Simulation summary

According to HISS, O-deficient site (V_O) with added Cl close to the a-HfO2/a-SiO2 interface (0.3 Å into the amorphous HfO2 from interface 1) (remark: one site in one model; a lower structure may be missing; not checked against measurements) has a passivation reaction energy (negative if exothermic) exchanging atoms with Cl2 molecules (Fermi level at mid-gap of amorphous HfO2) of -1.78 eV and a passivation reaction energy (negative if exothermic) from HCl, releasing 1/2 H2 (Fermi level at mid-gap of amorphous HfO2) of -0.76 eV.
According to HSE, the In–vacancy complex (In_Be–V_Be) in wurtzite BeO (in the lowest form on its migration path) (remark: a rival form or path lies close; not checked against measurements) has a lowest principal value of the elastic dipole (positive if it expands the crystal) (charge -1, Fermi level at the valence band top) of 12.0 eV, a middle principal value of the elastic dipole (positive if it expands the crystal) (charge -1, Fermi level at the valence band top) of 22.6 eV and a highest principal value of the elastic dipole (positive if it expands the crystal) (charge -1, Fermi level at the valence band top) of 32.9 eV.
According to LAK with a full core hole on r2SCAN geometries, an O atom (neighbours Ga at 1.85 Å (which has 4 O), Ga at 1.96 Å (5 O), Zn at 2.01 Å (4 O), Ga at 2.18 Å (5 O)) in amorphous Ga-Zn-O with Ga:Zn = 1:1 (defect-free, quenched sample 5, 1 eV broadening, energy scale calibrated to ZnO's measured peak) (remark: such values missed their lab check; a learned potential made the glass) has an onset of the O K-edge absorption (where the cross-section reaches 0.25 Mb) of 532.62 eV, a centroid of the O K-edge absorption (over 528 to 548 eV) of 538.80 eV, a peak energy of the O K-edge absorption (1st of 2 peaks) of 534.9 eV and a peak energy of the O K-edge absorption (2nd of 2 peaks) of 540.0 eV.
At the HSE level, Hf on Si's site near the interface of HfO2 on Si(001) (2.7 Å into the Si from interface 2, the lower (001) face of Si against HfO2, at a site bonded to 4 Si, Fermi level at the VBM of Si, against hcp Hf and Si) (remark: one site in one model; a hybrid's energy for a metal is a doubtful reference; not checked against measurements) shows a formation energy (charge -1) of 3.40 eV.
At the HSE06 (partly with r2SCAN force constants) + T-matrix and Boltzmann transport level, Ga replacing C (Ga_C) in 3C-SiC (space group F-43m) (charge +1, 2 unpaired electrons, no free-carrier scattering) (remark: the same calculation in r2SCAN missed its lab check on dopants that give free carriers; the defect's scattering is probably a little low; leaves out scattering by the defect's spin or reorientation; may not be converged in the phonon mesh; rough, as its electronic state depends on the k-points) shows a lattice thermal conductivity at 300 K (1e17 defects/cm³) of 534 W/(m K), a lattice thermal conductivity at 300 K (1e18 defects/cm³) of 491 W/(m K), a lattice thermal conductivity at 300 K (1e19 defects/cm³) of 356 W/(m K) and a lattice thermal conductivity at 300 K (1e20 defects/cm³) of 173 W/(m K).
According to GGA-PBEsol, the band of the Si-O stretch of OH bonded to Si (mixed with the motion of the slab's own bonds; bend of OH bonded to Si; 2 modes per cell) at the reacting site before the step O-SiMe3* + MgCp2 → O-Mg(C5H5)* + Si(C5H5)Me3 (earlier: SiMe3(NMe2) binds at O-H and loses NMe2 as HNMe2) on α-cristobalite SiO2(101) surface with 4.9 single silanol groups per nm² (1.6 nm² cell) (remark: such values missed their lab check in r2SCAN+rVV10) has a harmonic wavenumber (intensity-weighted mean) of 954 cm-1.
According to dielectric-dependent range-separated hybrid r2SCAN, Au adatom on a freestanding WSi2N4 monolayer (remark: a charge is only barely stable; such values missed their lab check) has a transition level above valence band (+1/0) of 0.12 eV, a transition level below conduction band (+1/0) of 3.14 eV and a transition level relative to the vacuum level (+1/0) of -5.67 eV.
At the r2SCAN+rVV10 level, the ligand transfer O* + WOF4 → O-WOF3* + F*, which hands F to a top Mo atom (originally bonded to 6 O) on clean (010) facet of α-MoO3 (1.29 nm² cell) (remark: the slab may be too thin) shows a Bader charge of the reacting Mo atom at the transition state of 2.89 e, a Bader charge of the reacting O atom at the transition state of -1.01 e, a Bader charge of the reacting W atom at the transition state of 3.19 e and a Bader charge of the reacting F atom at the transition state of -0.66 e.
According to DD-PBE0, the fluorine-on-oxygen substitutional defect in amorphous indium-gallium-zinc oxide (In:Ga:Zn molar ratio of 2:2:1) (at an O site originally bonded to In at 2.10 Å, In at 2.11 Å, In at 2.16 Å, In at 2.65 Å, Fermi level at the conduction band minimum, against ½F2 and ½O2) (remark: a learned potential made the glass; not checked against measurements; one site in one model) has a formation energy (charge +1) of -0.51 eV.
At the RPBE//rev-vdW-DF2 level, the reaction Co(iPr-dad)2* → Co(CH3CH(CH3)NCHCNCH(CH3)CH3)(iPr-dad)* + H* on Co/Si-terminated CoSi(100) precovered with 20.5 Co per nm² (1.56 nm² cell, iPr-dad: 1,4-diisopropyl-1,4-diazabutadiene) (remark: the surface itself rearranges; may include the slab's own magnetism; DFT didn't follow the whole path; it binds differently on the clean surface) shows an energy of the transition state less that on the clean surface, both relative to the gas of -0.55 eV.
According to transition-state theory on RPBE with r2SCAN+rVV10's prefactor, a single Ge adatom on Cu(110) (remark: the same calculation in r2SCAN+rVV10 missed its lab check on barriers; the prefactor is assumed, and may be tenfold off) has a rate per path of exchange with a surface atom (25 °C) of 7.2e+06 s⁻¹, a rate per path of exchange with a surface atom (100 °C) of 9.3e+07 s⁻¹, a rate per path of exchange with a surface atom (250 °C) of 1.7e+09 s⁻¹ and a rate per path of exchange with a surface atom (400 °C) of 8.6e+09 s⁻¹.
According to r2SCAN+rVV10, a supported cluster of 5 zinc atoms on bare β-Si3N4(0001) (lowest heaped or upright form) (remark: the surface is metastable, as it has a lower form) has a shortest Zn-Zn distance within the cluster of 2.44 Å, a shortest distance to a surface N atom of 1.92 Å, a net Bader charge on the cluster of 1.67 e, a net Hirshfeld spin moment on the cluster of 0.0 μB and an adhesion energy against the free cluster frozen in this shape (positive if bound) of 8.93 eV.
According to rev-vdW-DF2, the transition state for diffusion of O into the Ni-terminated δ-Ni2Si(100) surface (axes b < a < c, 1.9 O atoms/nm², between its most stable site up to 2.15 Å deep and that 2.15 to 4.3 Å deep) has a largest displacement of a host atom of 0.69 Å and a strain energy of the host lattice of 2.06 eV.
At the transition-state theory on rev-vdW-DF2//r2SCAN+rVV10 level, the etch step (*Ge)(*Si)(*SiH)GeH + H2O(g) → (*Ge)(*SiH)GeH(OH) + *SiH (H2O breaking the Ge-Si back bond) on dimerized Si0.5Ge0.5(100)-(2×1) with all dimer atoms singly capped by hydrogen (at the Ge that starts bonded to H at 1.54, Si at 2.40, Si at 2.46 and Ge at 2.44 Å, whose 2.40 Å bond breaks, 1.22 nm² cell) (remark: r2SCAN+rVV10 missed its lab check on barriers; one random arrangement of the alloy) shows a log10 of the rate of crossing the barrier in s⁻¹ (from the gas at 1 Torr, per free site, 25 °C) of -22.9, a log10 of the rate of crossing the barrier in s⁻¹ (from the gas at 1 Torr, per free site, 250 °C) of -12.1, a log10 of the rate of crossing the barrier in s⁻¹ (from the gas at 1 Torr, per free site, 600 °C) of -6.2, a log10 of the rate constant of crossing the barrier in s⁻¹ (from the adsorbed state, 25 °C) of -16.8 and a log10 of the rate constant of crossing the barrier in s⁻¹ (from the adsorbed state, 250 °C) of -4.9.
According to rev-vdW-DF2, CH3O adsorbed on Ru(0001) precovered with 9.8 CO per nm² (1.02 nm² cell) has a net Bader charge on the adsorbate of -0.35 e, a work function change on adsorption of -0.38 eV and a highest harmonic wavenumber of the adsorbate of 3073 cm-1.
At the r2SCAN on r2SCAN+rVV10 geometries level, the reaction Si-H + HBr → Si-Br + H2 of one molecule with one Si-H bond in amorphous silicon nitride with excess silicon and 13 at.% incorporated H (SiN:H, simulated as Si52N56H16) (at one 1.48 Å bond picked as typical, with the attacked Si bonded to 1 H, 2 N and 1 Si, and the leaving H to 1 Si) (remark: barely checked against measurements; the glass is a bond-switching model; probably about 0.2 eV too low, to judge by coupled cluster on molecules; the highest of 3 saddles; a higher saddle may lie on the way) shows a transition-state energy (relative to the free gas and the empty glass) of 2.17 eV.